When MoTaSr₂O₆ (I4/m) is calculated with r2SCAN+U, the quadrupole coupling size (Ta) is 115 MHz, the highest NQR line (Ta) is 24.7 MHz, the field gradient Vzz (Mo) is 0.21 ×10²¹ V/m², the field gradient's asymmetry (Mo) is 0.00, the quadrupole coupling size (Mo) is 0.111 MHz and the highest NQR line (Mo) is 0.033 MHz.
When Y8PdGe3Te4 (R-3m) is calculated with r2SCAN+rVV10, the quadrupole coupling size (Ge) is 7.49 MHz and the highest NQR line (Ge) is 1.15 MHz.
We ran r2SCAN+rVV10 on Bi₄Ni (P4/nbm) and found that its quadrupole coupling size (Bi) is 135 MHz and its highest NQR line (Bi) is 20.9 MHz.
We ran r2SCAN on Ni₃V₂Si (R3̄m) and found that its quadrupole coupling size (Ni) is 5.94 MHz, its highest NQR line (Ni) is 3.25 MHz, its field gradient Vzz (Si) is -2.36 ×10²¹ V/m² and its field gradient's asymmetry (Si) is 0.00.
When Ga₄RuNi₂Ca (R3̄m) is calculated with r2SCAN, the quadrupole coupling size (Ni) is 0.837 MHz, the highest NQR line (Ni) is 0.418 MHz, the field gradient Vzz (Ru) is -1.86 ×10²¹ V/m², the field gradient's asymmetry (Ru) is 0.00, the quadrupole coupling size (Ru) is 20.7 MHz and the highest NQR line (Ru) is 6.20 MHz.
We ran r2SCAN on BaCo2Ga6Al3 (P6/mmm) and found that its quadrupole coupling size (Co) is 17.0 MHz, its highest NQR line (Co) is 3.64 MHz, its field gradient Vzz (Ga) is -4.26 ×10²¹ V/m², its field gradient's asymmetry (Ga) is 0.76, its quadrupole coupling size (Ga) is 17.6 MHz and its highest NQR line (Ga) is 9.62 MHz.
When CuAgCs₂Br₄Cl₂ (I4/mmm) is calculated with r2SCAN+U+rVV10, the quadrupole coupling size (Br) is 367 MHz, the highest NQR line (Br) is 183 MHz, the field gradient Vzz (Cl) is 16.2 ×10²¹ V/m², the field gradient's asymmetry (Cl) is 0.00, the quadrupole coupling size (Cl) is 32.1 MHz and the highest NQR line (Cl) is 16.0 MHz.
We ran r2SCAN on InRuSc (I4mm) and found that its quadrupole coupling size (Ru) is 105 MHz, its highest NQR line (Ru) is 31.6 MHz, its field gradient Vzz (In) is -8.68 ×10²¹ V/m², its field gradient's asymmetry (In) is 0.00, its quadrupole coupling size (In) is 162 MHz and its highest NQR line (In) is 27.0 MHz.
We ran r2SCAN on CoLaGe₂ (Cmcm) and found that its quadrupole coupling size (Co) is 22.5 MHz and its highest NQR line (Co) is 4.72 MHz.
We ran r2SCAN+U+rVV10 on MoO₂H (P2₁/m) and found that its quadrupole coupling size (H) is 0.114 MHz and its highest NQR line (H) is 0.086 MHz.
When InRhMg₂Ba (P4/mmm) is calculated with r2SCAN, the quadrupole coupling size (In) is 531 MHz and the highest NQR line (In) is 88.5 MHz.
When CoPt2Zn (Cmmm) is calculated with r2SCAN, the quadrupole coupling size (Zn) is 7.19 MHz and the highest NQR line (Zn) is 2.02 MHz.
When CrNiAs2 (Pnnm) is calculated with r2SCAN, the quadrupole coupling size (Ni) is 7.41 MHz, the highest NQR line (Ni) is 3.78 MHz, the field gradient Vzz (As) is 16.9 ×10²¹ V/m², the field gradient's asymmetry (As) is 0.49, the quadrupole coupling size (As) is 127 MHz and the highest NQR line (As) is 66.0 MHz.
We ran r2SCAN on RuAlCa₂O₆ (C2/m) and found that its quadrupole coupling size (Al) is 0.490 MHz, its highest NQR line (Al) is 0.145 MHz, its field gradient Vzz (Ru) is 0.62 ×10²¹ V/m², its field gradient's asymmetry (Ru) is 0.92, its quadrupole coupling size (Ru) is 6.91 MHz and its highest NQR line (Ru) is 1.85 MHz.
We ran r2SCAN on NiCoZr₂ (P2₁/m) and found that its quadrupole coupling size (Ni) is 14.7 MHz and its highest NQR line (Ni) is 7.49 MHz.
When Sn₃MgBa (I4̄m2) is calculated with r2SCAN, the quadrupole coupling size (Mg) is 2.37 MHz and the highest NQR line (Mg) is 0.710 MHz.
We ran r2SCAN on Sc2Pd2Bi (P4/mbm) and found that its quadrupole coupling size (Pd) is 112 MHz, its highest NQR line (Pd) is 32.8 MHz, its field gradient Vzz (Bi) is 18.3 ×10²¹ V/m², its field gradient's asymmetry (Bi) is 0.00, its quadrupole coupling size (Bi) is 187 MHz and its highest NQR line (Bi) is 31.2 MHz.
When Ca2Pd4GaAl3 (P-4m2) is calculated with r2SCAN, the quadrupole coupling size (Ga) is 6.77 MHz and the highest NQR line (Ga) is 3.38 MHz.
We ran r2SCAN on Au₄SrBa (P6/mmm) and found that its quadrupole coupling size (Sr) is 7.10 MHz and its highest NQR line (Sr) is 1.18 MHz.
We ran r2SCAN on Al₄NiThSi₂ (P4/mmm) and found that its quadrupole coupling size (Ni) is 13.4 MHz, its highest NQR line (Ni) is 6.69 MHz, its field gradient Vzz (Al) is -2.14 ×10²¹ V/m², its field gradient's asymmetry (Al) is 0.86, its quadrupole coupling size (Al) is 7.60 MHz and its highest NQR line (Al) is 2.06 MHz.
When InCuS₂ (R3m) is calculated with r2SCAN, the quadrupole coupling size (In) is 39.0 MHz and the highest NQR line (In) is 6.50 MHz.
When PtZnGe (P4/nmm) is calculated with r2SCAN, the quadrupole coupling size (Ge) is 9.05 MHz and the highest NQR line (Ge) is 1.51 MHz.
When InRhGd (P6̄2m) is calculated with r2SCAN, the quadrupole coupling size (In) is 45.1 MHz and the highest NQR line (In) is 6.99 MHz.
When ScZr2AgN (P4/mmm) is calculated with r2SCAN, the quadrupole coupling size (Zr) is 63.6 MHz, the highest NQR line (Zr) is 18.9 MHz, the field gradient Vzz (Ag) is -1.60 ×10²¹ V/m², the field gradient's asymmetry (Ag) is 0.00, the field gradient Vzz (N) is 0.60 ×10²¹ V/m² and the field gradient's asymmetry (N) is 0.00.